Computed values

Task: estimate the HSE06 on r2SCAN geometries result for a Ga atom (bonded to 4 O; 3.80 Å from the defect) at interstitial H (charge -1; as a hydroxyl; nearest metals Ga at 2.5 Å, In at 2.6 Å, Zn at 2.8 Å, In at 3.0 Å and In at 3.1 Å) in amorphous InGaZnO4 of low density (5.24 g/cm³) (remark: such values missed their lab check; a learned potential made the glass; metals trap two of the electrons, and in HSE06 such forms are almost never as stable as charge +1).
Answer: quadrupole coupling C_Q of ⁷¹Ga 14.9 MHz